Calculated properties

At the r2SCAN level, Ba5GeN2 (Pbam, orthorhombic) shows a heat of formation of -0.6 eV per atom.